DFT results

r²SCAN run on yttrium hafnate pyrochlore finished: net magnetic moment μ = 0.00 μ_B/atom
r²SCAN run on ThB4C2 (space group I4/mmm, no. 139) finished: ρ = 8.15 g/cm³, cohesive energy (E_coh) = 6.76 eV atom⁻¹, total density of states (TDOS) at EF = 0.107 per eV per atom